{"formula": "PdAuZn₆", "sg": "P4/mmm, tetragonal", "xc": "r2SCAN meta-GGA", "Pd 4d partial density of states at the Fermi level per eV per Pd atom": 0.11, "Au 5d partial density of states at the Fermi level per eV per Au atom": 0.048, "Zn 3d partial density of states at the Fermi level per eV per Zn atom": 0.005}
{"formula": "Ba₇Cu₃", "sg": "P6₃mc, hexagonal", "xc": "r2SCAN meta-GGA", "Ba 5d partial density of states at the Fermi level per eV per Ba atom": 1.00, "Cu 3d partial density of states at the Fermi level per eV per Cu atom": 0.043}
{"formula": "Y₂AgIn₂", "sg": "C2/m, monoclinic", "xc": "r2SCAN meta-GGA", "Y 4d partial density of states at the Fermi level per eV per Y atom": 0.82, "Ag 4d partial density of states at the Fermi level per eV per Ag atom": 0.061, "In 5s partial density of states at the Fermi level per eV per In atom": 0.015, "In 5p partial density of states at the Fermi level per eV per In atom": 0.36}
{"formula": "La2AgAuZn4", "sg": "Amm2", "xc": "r2SCAN meta-GGA", "La 5d partial density of states at the Fermi level per eV per La atom": 1.18, "La 4f partial density of states at the Fermi level per eV per La atom": 0.13, "Ag 4d partial density of states at the Fermi level per eV per Ag atom": 0.044, "Au 5d partial density of states at the Fermi level per eV per Au atom": 0.068, "Zn 3d partial density of states at the Fermi level per eV per Zn atom": 0.010}
{"formula": "Hf3TiN", "sg": "Pm-3m", "xc": "r2SCAN meta-GGA", "Hf 5d partial density of states at the Fermi level per eV per Hf atom": 0.37, "Ti 3d partial density of states at the Fermi level per eV per Ti atom": 0.98, "N 2p partial density of states at the Fermi level per eV per N atom": 0.026}
{"formula": "Sc₄Bi₂SbTe", "sg": "P2/m, monoclinic", "xc": "r²SCAN+rVV10", "Te 5p partial density of states at the Fermi level per eV per Te atom": 0.047}
{"formula": "Pt₂Ga₂Al", "sg": "P-3m1, trigonal", "xc": "r2SCAN meta-GGA", "Pt 5d partial density of states at the Fermi level per eV per Pt atom": 0.12, "Ga 4s partial density of states at the Fermi level per eV per Ga atom": 0.046, "Ga 4p partial density of states at the Fermi level per eV per Ga atom": 0.14, "Al 3p partial density of states at the Fermi level per eV per Al atom": 0.16}
{"formula": "Mg2ZrCo9", "sg": "R-3m", "xc": "r2SCAN meta-GGA", "Zr 4d partial density of states at the Fermi level per eV per Zr atom": 0.97, "Co 3d partial density of states at the Fermi level per eV per Co atom": 0.92}
{"formula": "Ta₄W₅Mo₄", "sg": "C2/m, monoclinic", "xc": "r2SCAN meta-GGA", "Ta 5d partial density of states at the Fermi level per eV per Ta atom": 0.35, "W 5d partial density of states at the Fermi level per eV per W atom": 0.31, "Mo 4d partial density of states at the Fermi level per eV per Mo atom": 0.34}
{"formula": "HfTaNb₁₄", "sg": "Cmmm, orthorhombic", "xc": "r2SCAN meta-GGA", "Hf 5d partial density of states at the Fermi level per eV per Hf atom": 1.20, "Ta 5d partial density of states at the Fermi level per eV per Ta atom": 1.12, "Nb 4d partial density of states at the Fermi level per eV per Nb atom": 1.19}
{"formula": "Tl₂CeSnTe₄", "sg": "P2/m, monoclinic", "xc": "r²SCAN+rVV10", "Tl 6s partial density of states at the Fermi level per eV per Tl atom": 0.069, "Tl 6p partial density of states at the Fermi level per eV per Tl atom": 0.076, "Ce 5d partial density of states at the Fermi level per eV per Ce atom": 0.23, "Ce 4f partial density of states at the Fermi level per eV per Ce atom": 4.73, "Sn 5s partial density of states at the Fermi level per eV per Sn atom": 0.49, "Sn 5p partial density of states at the Fermi level per eV per Sn atom": 0.034}
{"formula": "ZrTiPd₁₄", "sg": "P4/mmm, tetragonal", "xc": "r2SCAN meta-GGA", "Zr 4d partial density of states at the Fermi level per eV per Zr atom": 0.44, "Ti 3d partial density of states at the Fermi level per eV per Ti atom": 0.72, "Pd 4d partial density of states at the Fermi level per eV per Pd atom": 0.76}
{"formula": "Sr₂SnSb₄", "sg": "P-4m2, tetragonal", "xc": "r²SCAN+rVV10", "Sr 4d partial density of states at the Fermi level per eV per Sr atom": 0.25, "Sn 5s partial density of states at the Fermi level per eV per Sn atom": 0.032, "Sn 5p partial density of states at the Fermi level per eV per Sn atom": 0.018, "Sb 5s partial density of states at the Fermi level per eV per Sb atom": 0.016, "Sb 5p partial density of states at the Fermi level per eV per Sb atom": 0.23}
{"formula": "Sc₂ZrC₂", "sg": "R-3m, rhombohedral", "xc": "r2SCAN meta-GGA", "Sc 3d partial density of states at the Fermi level per eV per Sc atom": 0.58, "Zr 4d partial density of states at the Fermi level per eV per Zr atom": 0.35, "C 2p partial density of states at the Fermi level per eV per C atom": 0.077}
{"formula": "Rh₄AgZn₅", "sg": "P4/mmm, tetragonal", "xc": "r2SCAN meta-GGA", "Rh 4d partial density of states at the Fermi level per eV per Rh atom": 0.57, "Ag 4d partial density of states at the Fermi level per eV per Ag atom": 0.027, "Zn 3d partial density of states at the Fermi level per eV per Zn atom": 0.015}
{"formula": "Hf2ZrSi2", "sg": "P4/mbm", "xc": "r2SCAN meta-GGA", "Hf 5d partial density of states at the Fermi level per eV per Hf atom": 0.81, "Zr 4d partial density of states at the Fermi level per eV per Zr atom": 1.12, "Si 3p partial density of states at the Fermi level per eV per Si atom": 0.16}
{"formula": "La₂Pd₄Zn₅", "sg": "Fmmm, orthorhombic", "xc": "r2SCAN meta-GGA", "La 5d partial density of states at the Fermi level per eV per La atom": 0.91, "La 4f partial density of states at the Fermi level per eV per La atom": 0.086, "Pd 4d partial density of states at the Fermi level per eV per Pd atom": 0.12, "Zn 3d partial density of states at the Fermi level per eV per Zn atom": 0.008}
{"formula": "SrPt3In6", "sg": "P21/m", "xc": "r2SCAN meta-GGA", "Sr 4d partial density of states at the Fermi level per eV per Sr atom": 0.46, "Pt 5d partial density of states at the Fermi level per eV per Pt atom": 0.22, "In 5s partial density of states at the Fermi level per eV per In atom": 0.067, "In 5p partial density of states at the Fermi level per eV per In atom": 0.40}
{"formula": "AuGaGe", "sg": "P6₃mc, hexagonal", "xc": "r2SCAN meta-GGA", "Au 5d partial density of states at the Fermi level per eV per Au atom": 0.065, "Ga 4s partial density of states at the Fermi level per eV per Ga atom": 0.11, "Ga 4p partial density of states at the Fermi level per eV per Ga atom": 0.17, "Ge 4s partial density of states at the Fermi level per eV per Ge atom": 0.098, "Ge 4p partial density of states at the Fermi level per eV per Ge atom": 0.21}
{"formula": "Cu₂ZnSnTe₃Se", "sg": "Cm, monoclinic", "xc": "r²SCAN+rVV10", "Cu 3d partial density of states at the Fermi level per eV per Cu atom": 0.026, "Zn 3d partial density of states at the Fermi level per eV per Zn atom": 0.001, "Sn 5s partial density of states at the Fermi level per eV per Sn atom": 0.005, "Sn 5p partial density of states at the Fermi level per eV per Sn atom": 0.002, "Te 5s partial density of states at the Fermi level per eV per Te atom": 0.001, "Te 5p partial density of states at the Fermi level per eV per Te atom": 0.031}
{"formula": "MgPd₃", "sg": "Pmmn, orthorhombic", "xc": "r2SCAN meta-GGA", "Pd 4d partial density of states at the Fermi level per eV per Pd atom": 0.62}
{"formula": "ZrZnIn", "sg": "Cmmm", "xc": "r2SCAN meta-GGA", "Zr 4d partial density of states at the Fermi level per eV per Zr atom": 0.86, "Zn 3d partial density of states at the Fermi level per eV per Zn atom": 0.010, "In 5s partial density of states at the Fermi level per eV per In atom": 0.016, "In 5p partial density of states at the Fermi level per eV per In atom": 0.21}
{"formula": "Ta₄Nb₂Zn₃C₃", "sg": "C2/c, monoclinic", "xc": "r2SCAN meta-GGA", "Ta 5d partial density of states at the Fermi level per eV per Ta atom": 0.39, "Nb 4d partial density of states at the Fermi level per eV per Nb atom": 0.51, "Zn 3d partial density of states at the Fermi level per eV per Zn atom": 0.009, "C 2p partial density of states at the Fermi level per eV per C atom": 0.028}
{"formula": "Y₂PdPtAl₄", "sg": "Amm2, orthorhombic", "xc": "r2SCAN meta-GGA", "Y 4d partial density of states at the Fermi level per eV per Y atom": 0.61, "Pd 4d partial density of states at the Fermi level per eV per Pd atom": 0.10, "Pt 5d partial density of states at the Fermi level per eV per Pt atom": 0.13, "Al 3p partial density of states at the Fermi level per eV per Al atom": 0.26}
{"formula": "MoMnFe₄", "sg": "F-43m, cubic", "xc": "r2SCAN meta-GGA", "Mo 4d partial density of states at the Fermi level per eV per Mo atom": 0.93, "Mn 3d partial density of states at the Fermi level per eV per Mn atom": 0.28, "Fe 3d partial density of states at the Fermi level per eV per Fe atom": 0.57}
{"formula": "Zr₆GaSn₂", "sg": "P-62m, hexagonal", "xc": "r2SCAN meta-GGA", "Zr 4d partial density of states at the Fermi level per eV per Zr atom": 0.91, "Ga 4s partial density of states at the Fermi level per eV per Ga atom": 0.014, "Ga 4p partial density of states at the Fermi level per eV per Ga atom": 0.11, "Sn 5s partial density of states at the Fermi level per eV per Sn atom": 0.010, "Sn 5p partial density of states at the Fermi level per eV per Sn atom": 0.14}
{"formula": "Mn3Pd3Au2", "sg": "Pmmm", "xc": "r2SCAN meta-GGA", "Mn 3d partial density of states at the Fermi level per eV per Mn atom": 0.12, "Pd 4d partial density of states at the Fermi level per eV per Pd atom": 0.092, "Au 5d partial density of states at the Fermi level per eV per Au atom": 0.041}
{"formula": "Pd₇GaGe₂", "sg": "I4/mmm, tetragonal", "xc": "r2SCAN meta-GGA", "Pd 4d partial density of states at the Fermi level per eV per Pd atom": 0.18, "Ga 4s partial density of states at the Fermi level per eV per Ga atom": 0.055, "Ga 4p partial density of states at the Fermi level per eV per Ga atom": 0.34, "Ge 4s partial density of states at the Fermi level per eV per Ge atom": 0.059, "Ge 4p partial density of states at the Fermi level per eV per Ge atom": 0.35}
{"formula": "La6Ge2C", "sg": "P21/c", "xc": "r2SCAN meta-GGA", "La 5d partial density of states at the Fermi level per eV per La atom": 0.57, "La 4f partial density of states at the Fermi level per eV per La atom": 0.052, "Ge 4s partial density of states at the Fermi level per eV per Ge atom": 0.011, "Ge 4p partial density of states at the Fermi level per eV per Ge atom": 0.12, "C 2p partial density of states at the Fermi level per eV per C atom": 0.12}
{"formula": "MnCu4Al", "sg": "Cmmm", "xc": "r2SCAN meta-GGA", "Mn 3d partial density of states at the Fermi level per eV per Mn atom": 0.31, "Cu 3d partial density of states at the Fermi level per eV per Cu atom": 0.073, "Al 3p partial density of states at the Fermi level per eV per Al atom": 0.35}
{"formula": "W2RhPt", "sg": "P4/mmm", "xc": "r2SCAN meta-GGA", "W 5d partial density of states at the Fermi level per eV per W atom": 0.75, "Rh 4d partial density of states at the Fermi level per eV per Rh atom": 0.43, "Pt 5d partial density of states at the Fermi level per eV per Pt atom": 0.26}
{"formula": "HfPd₉Ag₂", "sg": "P4/mmm, tetragonal", "xc": "r2SCAN meta-GGA", "Hf 5d partial density of states at the Fermi level per eV per Hf atom": 0.32, "Pd 4d partial density of states at the Fermi level per eV per Pd atom": 0.82, "Ag 4d partial density of states at the Fermi level per eV per Ag atom": 0.074}